Simulation summary

When SiF* → F* + Si* on Mo(111) is calculated with rev-vdW-DF2 (remark: not checked against measurements), the reaction energy at infinite separation of the adsorbed species is -0.48 eV.
We ran r2SCAN+rVV10 on the etch step (*O)Si(CH3)3 + HF(g) + NH3(g) → *OH + NH3(g) + SiF(CH3)3(g) (HF breaking the last Si-O back bond, with NH3 as the proton's relay) on SiO₂(101) surface in the α-cristobalite phase with a silanol number of 4.9 OH/nm² (single silanols) (1.63 nm² cell) (remark: not checked against measurements; other bonds change too) and found that its E(separated products) − E(separated reactants) is -0.08 eV, its E(adsorbed products) − E(separated reactants) is -1.29 eV and its energy change on desorption of both gaseous product molecules is 1.21 eV.
We ran RPBE//rev-vdW-DF2 on surface decomposition of Ru(CH₂CCH₂)* to Ru* + CH₂CCH₂* over Ru(0001) (remark: this method puts whole depositions too far uphill) and found that its reaction energy at infinite separation of the adsorbed species is -0.09 eV.